{"compound": "TiSi2", "space_group": "Cmcm", "system": "Hf diffusing by the vacancy mechanism, Ti-site substitution plus Ti vacancy, a < c < b cell convention, element-rich limits at the elemental phases or spontaneous vacancy onset, ignoring other compounds", "method": "RPBE on r²SCAN geometries", "remark": "the same calculation in r2SCAN missed its lab check; diffusion in real samples may be far faster", "diffusion activation energy at the equilibrium vacancy concentration under Ti-rich conditions [eV]": 7.50, "diffusion activation energy at the equilibrium vacancy concentration under Si-rich conditions [eV]": 6.12}
{"compound": "NbN", "space_group": "P-6m2", "system": "Ca diffusing by the vacancy mechanism, substitutional on the Nb site, paired with a Nb vacancy, chemical potentials limited by the elemental phases or spontaneous vacancy formation, competing compounds neglected", "method": "r2SCAN", "remark": "this method missed its lab check; a structure wasn't relaxed in its final electronic state; diffusion in real samples may be far faster", "diffusion activation energy at the equilibrium vacancy concentration under Nb-rich conditions [eV]": 6.04, "diffusion activation energy at the equilibrium vacancy concentration under N-rich conditions [eV]": 3.38}
{"compound": "Ru", "space_group": "P63/mmc", "system": "Ca migration by the vacancy mechanism, on Ru's site, paired with a vacancy of Ru", "method": "RPBE on r²SCAN geometries", "remark": "the same calculation in r2SCAN missed its lab check on differences between solutes", "intrinsic diffusion activation energy (equilibrium vacancies) [eV]": 3.94, "E_a for diffusion at constant c_v [eV]": 1.29}
{"compound": "Ti2AlC", "space_group": "P63/mmc", "system": "Cr migration by the vacancy mechanism, on Al's site, paired with a vacancy of Al", "method": "PBEsol on r²SCAN geometries", "remark": "the same calculation in r2SCAN missed its lab check; diffusion in real samples may be far faster", "activation energy of diffusion with equilibrium vacancies, referenced to bulk Al [eV]": 3.78}
{"compound": "Al", "space_group": "Fm-3m", "system": "Bi diffusing by the vacancy mechanism, substitutional on the Al site, paired with V_Al", "method": "optB86b-vdW on r²SCAN geometries", "remark": "the same calculation in r2SCAN missed its lab check on differences between solutes", "intrinsic diffusion activation energy (equilibrium vacancies) [eV]": 0.66, "E_a for diffusion at constant c_v [eV]": 0.14}
{"compound": "PtAl2", "space_group": "Fm-3m", "system": "Li migration by the vacancy mechanism, on Al's site, paired with a vacancy of Al, rich limits set by the pure elements or spontaneous vacancies, ignoring other compounds", "method": "RPBE on r²SCAN geometries", "remark": "the same calculation in r2SCAN missed its lab check; diffusion in real samples may be far faster", "diffusion activation energy at the equilibrium vacancy concentration under Pt-rich conditions [eV]": 1.66, "diffusion activation energy at the equilibrium vacancy concentration under Al-rich conditions [eV]": 2.98}
{"compound": "RuTi", "space_group": "Pm-3m", "system": "Cr diffusing by the vacancy mechanism, substitutional on the Ti site, paired with a Ti vacancy, chemical potentials limited by the elemental phases or spontaneous vacancy formation, competing compounds neglected", "method": "PBEsol on r²SCAN geometries", "remark": "the same calculation in r2SCAN missed its lab check; an upper bound; diffusion in real samples may be far faster", "diffusion activation energy at the equilibrium vacancy concentration under Ru-rich conditions [eV]": 4.83, "diffusion activation energy at the equilibrium vacancy concentration under Ti-rich conditions [eV]": 6.34}
{"compound": "TaSi2", "space_group": "P6222", "system": "Nb diffusing by the vacancy mechanism, substitutional on the Ta site, paired with a Ta vacancy, chemical potentials limited by the elemental phases or spontaneous vacancy formation, competing compounds neglected", "method": "PBEsol on r²SCAN geometries", "remark": "the same calculation in r2SCAN missed its lab check; an upper bound; diffusion in real samples may be far faster", "diffusion activation energy at the equilibrium vacancy concentration under Ta-rich conditions [eV]": 8.85, "diffusion activation energy at the equilibrium vacancy concentration under Si-rich conditions [eV]": 7.10}
{"compound": "RuAl", "space_group": "Pm-3m", "system": "Ir migration by the vacancy mechanism, on Ru's site, paired with a vacancy of Ru, rich limits set by the pure elements or spontaneous vacancies, ignoring other compounds", "method": "r2SCAN", "remark": "this method missed its lab check; diffusion in real samples may be far faster", "diffusion activation energy at the equilibrium vacancy concentration under Ru-rich conditions [eV]": 4.26, "diffusion activation energy at the equilibrium vacancy concentration under Al-rich conditions [eV]": 2.84}
{"compound": "Ta", "space_group": "Im-3m", "system": "Bi diffusing by the vacancy mechanism, substitutional on the Ta site, paired with V_Ta", "method": "PBEsol on r²SCAN geometries", "remark": "the same calculation in r2SCAN missed its lab check on differences between solutes", "intrinsic diffusion activation energy (equilibrium vacancies) [eV]": 3.70, "E_a for diffusion at constant c_v [eV]": 0.43}
{"compound": "TaC", "space_group": "Fm-3m", "system": "Fe migration by the vacancy mechanism, on C's site, paired with a vacancy of C, rich limits set by the pure elements or spontaneous vacancies, ignoring other compounds", "method": "r2SCAN", "remark": "this method missed its lab check; diffusion in real samples may be far faster", "diffusion activation energy at the equilibrium vacancy concentration under Ta-rich conditions [eV]": 2.29, "diffusion activation energy at the equilibrium vacancy concentration under C-rich conditions [eV]": 2.92}
{"compound": "NiAl", "space_group": "Pm-3m", "system": "Nb diffusing by the vacancy mechanism, substitutional on the Ni site, paired with a Ni vacancy, chemical potentials limited by the elemental phases or spontaneous vacancy formation, competing compounds neglected", "method": "r2SCAN", "remark": "this method missed its lab check; an upper bound; diffusion in real samples may be far faster", "diffusion activation energy at the equilibrium vacancy concentration under Ni-rich conditions [eV]": 3.72, "diffusion activation energy at the equilibrium vacancy concentration under Al-rich conditions [eV]": 2.66}
{"compound": "CoSi2", "space_group": "Fm-3m", "system": "Pt migration by the vacancy mechanism, starting from Pt on Si's site and a vacancy of Si, whose lowest pair has Pt moved to Co's site, rich limits set by the pure elements or spontaneous vacancies, ignoring other compounds", "method": "PBEsol on r²SCAN geometries", "remark": "the same calculation in r2SCAN missed its lab check; a structure wasn't relaxed in its final electronic state; an upper bound; diffusion in real samples may be far faster", "diffusion activation energy at the equilibrium vacancy concentration under Co-rich conditions [eV]": 2.68, "diffusion activation energy at the equilibrium vacancy concentration under Si-rich conditions [eV]": 3.55}
{"compound": "W", "space_group": "Pm-3n", "system": "Pd diffusing by the vacancy mechanism, substitutional on the W site, paired with V_W", "method": "RPBE on r²SCAN geometries", "remark": "the same calculation in r2SCAN missed its lab check on differences between solutes", "intrinsic diffusion activation energy (equilibrium vacancies) [eV]": 6.23, "E_a for diffusion at constant c_v [eV]": 2.77}
{"compound": "TaN", "space_group": "P-6m2", "system": "Os migration by the vacancy mechanism, on N's site, paired with a vacancy of N, rich limits set by the pure elements or spontaneous vacancies, ignoring other compounds", "method": "PBEsol on r²SCAN geometries", "remark": "the same calculation in r2SCAN missed its lab check; may not be converged with the cell's size; diffusion in real samples may be far faster", "diffusion activation energy at the equilibrium vacancy concentration under Ta-rich conditions [eV]": 3.68, "diffusion activation energy at the equilibrium vacancy concentration under N-rich conditions [eV]": 6.35}
{"compound": "Os", "space_group": "P63/mmc", "system": "Mn diffusing by the vacancy mechanism, substitutional on the Os site, paired with V_Os", "method": "optB86b-vdW on r²SCAN geometries", "remark": "the same calculation in r2SCAN missed its lab check on differences between solutes", "intrinsic diffusion activation energy (equilibrium vacancies) [eV]": 6.17, "E_a for diffusion at constant c_v [eV]": 2.87}
{"compound": "MoP", "space_group": "P-6m2", "system": "Li migration by the vacancy mechanism, on Mo's site, paired with a vacancy of Mo, rich limits set by the pure elements or spontaneous vacancies, ignoring other compounds", "method": "r2SCAN", "remark": "this method missed its lab check; a structure wasn't relaxed in its final electronic state; a saddle isn't fully relaxed; diffusion in real samples may be far faster", "diffusion activation energy at the equilibrium vacancy concentration under Mo-rich conditions [eV]": 6.03, "diffusion activation energy at the equilibrium vacancy concentration under P-rich conditions [eV]": 4.61}
{"compound": "WC", "space_group": "P-6m2", "system": "K diffusing by the vacancy mechanism, substitutional on the W site, paired with a W vacancy, chemical potentials limited by the elemental phases or spontaneous vacancy formation, competing compounds neglected", "method": "RPBE on r²SCAN geometries", "remark": "the same calculation in r2SCAN missed its lab check; may not be converged with the cell's size; diffusion in real samples may be far faster", "diffusion activation energy at the equilibrium vacancy concentration under W-rich conditions [eV]": 7.88, "diffusion activation energy at the equilibrium vacancy concentration under C-rich conditions [eV]": 7.47}
{"compound": "Ru2Al3", "space_group": "I4/mmm", "system": "La diffusing by the vacancy mechanism, substitutional on the Al site, paired with an Al vacancy, chemical potentials limited by the elemental phases or spontaneous vacancy formation, competing compounds neglected", "method": "optB86b-vdW on r²SCAN geometries", "remark": "the same calculation in r2SCAN missed its lab check; diffusion in real samples may be far faster", "diffusion activation energy at the equilibrium vacancy concentration under Ru-rich conditions [eV]": 2.82, "diffusion activation energy at the equilibrium vacancy concentration under Al-rich conditions [eV]": 3.93}
{"compound": "OsAl", "space_group": "Pm-3m", "system": "W diffusing by the vacancy mechanism, W_Os + V_Os start, lowest-energy pair with W on the Al site, rich limits from the elemental phases or spontaneous vacancy formation, competing phases ignored", "method": "optB86b-vdW on r²SCAN geometries", "remark": "the same calculation in r2SCAN missed its lab check; may not be converged with the cell's size; an upper bound; diffusion in real samples may be far faster", "diffusion activation energy at the equilibrium vacancy concentration under Os-rich conditions [eV]": 3.92, "diffusion activation energy at the equilibrium vacancy concentration under Al-rich conditions [eV]": 3.18}
{"compound": "Ti2N", "space_group": "P42/mnm", "system": "Ca diffusing by the vacancy mechanism, substitutional on the Ti site, paired with a Ti vacancy, chemical potentials limited by the elemental phases or spontaneous vacancy formation, competing compounds neglected", "method": "PBEsol on r²SCAN geometries", "remark": "the same calculation in r2SCAN missed its lab check; diffusion in real samples may be far faster", "diffusion activation energy at the equilibrium vacancy concentration under Ti-rich conditions [eV]": 6.16, "diffusion activation energy at the equilibrium vacancy concentration under N-rich conditions [eV]": 3.95}
{"compound": "Re", "space_group": "P63/mmc", "system": "Sb migration by the vacancy mechanism, on Re's site, paired with a vacancy of Re", "method": "r2SCAN", "remark": "this method missed its lab check on differences between solutes", "intrinsic diffusion activation energy (equilibrium vacancies) [eV]": 4.69, "E_a for diffusion at constant c_v [eV]": 1.44}
{"compound": "MoSi2", "space_group": "I4/mmm", "system": "Y diffusing by the vacancy mechanism, substitutional on the Mo site, paired with a Mo vacancy, chemical potentials limited by the elemental phases or spontaneous vacancy formation, competing compounds neglected", "method": "r2SCAN", "remark": "this method missed its lab check; may not be converged with the cell's size; an upper bound; diffusion in real samples may be far faster", "diffusion activation energy at the equilibrium vacancy concentration under Mo-rich conditions [eV]": 9.06, "diffusion activation energy at the equilibrium vacancy concentration under Si-rich conditions [eV]": 7.65}
{"compound": "Ti2CN", "space_group": "I41/amd", "system": "Nb diffusing by the vacancy mechanism, ordered-alloy cell, substitutional defect at Ti as a complex with a Ti monovacancy", "method": "optB86b-vdW on r²SCAN geometries", "remark": "the same calculation in r2SCAN missed its lab check; diffusion in real samples may be far faster", "activation energy of diffusion with equilibrium vacancies, referenced to bulk Ti [eV]": 10.28}
{"compound": "Pd2Si", "space_group": "P-62m", "system": "Sb diffusing by the vacancy mechanism, substitutional on the Pd site, paired with a Pd vacancy, chemical potentials limited by the elemental phases or spontaneous vacancy formation, competing compounds neglected", "method": "r2SCAN", "remark": "this method missed its lab check; the whole cell distorts, so it may depend on the cell's size; an upper bound; diffusion in real samples may be far faster", "diffusion activation energy at the equilibrium vacancy concentration under Pd-rich conditions [eV]": 2.43, "diffusion activation energy at the equilibrium vacancy concentration under Si-rich conditions [eV]": 1.39}
{"compound": "AuAl2", "space_group": "Fm-3m", "system": "Co diffusing by the vacancy mechanism, substitutional on the Al site, paired with an Al vacancy, chemical potentials limited by the elemental phases or spontaneous vacancy formation, competing compounds neglected", "method": "r2SCAN", "remark": "this method missed its lab check; diffusion in real samples may be far faster", "diffusion activation energy at the equilibrium vacancy concentration under Au-rich conditions [eV]": 1.98, "diffusion activation energy at the equilibrium vacancy concentration under Al-rich conditions [eV]": 2.70}
{"compound": "MoC", "space_group": "P-6m2", "system": "Cr diffusing by the vacancy mechanism, substitutional on the Mo site, paired with a Mo vacancy, chemical potentials limited by the elemental phases or spontaneous vacancy formation, competing compounds neglected", "method": "r2SCAN", "remark": "this method missed its lab check; diffusion in real samples may be far faster", "diffusion activation energy at the equilibrium vacancy concentration under Mo-rich conditions [eV]": 8.87, "diffusion activation energy at the equilibrium vacancy concentration under C-rich conditions [eV]": 8.45}
{"compound": "TiC", "space_group": "Fm-3m", "system": "Sb diffusing by the vacancy mechanism, substitutional on the C site, paired with a C vacancy, chemical potentials limited by the elemental phases or spontaneous vacancy formation, competing compounds neglected", "method": "PBEsol on r²SCAN geometries", "remark": "the same calculation in r2SCAN missed its lab check; diffusion in real samples may be far faster", "diffusion activation energy at the equilibrium vacancy concentration under Ti-rich conditions [eV]": 2.73, "diffusion activation energy at the equilibrium vacancy concentration under C-rich conditions [eV]": 3.40}
{"compound": "Ag", "space_group": "Fm-3m", "system": "Li diffusing by the vacancy mechanism, substitutional on the Ag site, paired with V_Ag", "method": "r2SCAN", "remark": "this method missed its lab check on differences between solutes", "intrinsic diffusion activation energy (equilibrium vacancies) [eV]": 1.45, "E_a for diffusion at constant c_v [eV]": 0.61}
{"compound": "IrO2", "space_group": "P42/mnm", "system": "Mg diffusing by the vacancy mechanism, substitutional on the Ir site, paired with an Ir vacancy, chemical potentials limited by the elemental phases or spontaneous vacancy formation, competing compounds neglected", "method": "RPBE on r²SCAN geometries", "remark": "the same calculation in r2SCAN missed its lab check; a structure wasn't relaxed in its final electronic state; diffusion in real samples may be far faster", "diffusion activation energy at the equilibrium vacancy concentration under Ir-rich conditions [eV]": 6.59, "diffusion activation energy at the equilibrium vacancy concentration under O-rich conditions [eV]": 4.77}
{"compound": "ScAl", "space_group": "Pm-3m", "system": "Ga diffusing by the vacancy mechanism, substitutional on the Al site, paired with an Al vacancy, chemical potentials limited by the elemental phases or spontaneous vacancy formation, competing compounds neglected", "method": "optB86b-vdW on r²SCAN geometries", "remark": "the same calculation in r2SCAN missed its lab check; the whole cell distorts, so it may depend on the cell's size; an upper bound; diffusion in real samples may be far faster", "diffusion activation energy at the equilibrium vacancy concentration under Sc-rich conditions [eV]": 2.91, "diffusion activation energy at the equilibrium vacancy concentration under Al-rich conditions [eV]": 3.86}
{"compound": "Mo2C", "space_group": "Pbcn", "system": "Ag diffusing by the vacancy mechanism, Mo-site substitution plus Mo vacancy, a < c < b cell convention, element-rich limits at the elemental phases or spontaneous vacancy onset, ignoring other compounds", "method": "r2SCAN", "remark": "this method missed its lab check; diffusion in real samples may be far faster", "diffusion activation energy at the equilibrium vacancy concentration under Mo-rich conditions [eV]": 5.05, "diffusion activation energy at the equilibrium vacancy concentration under C-rich conditions [eV]": 4.79}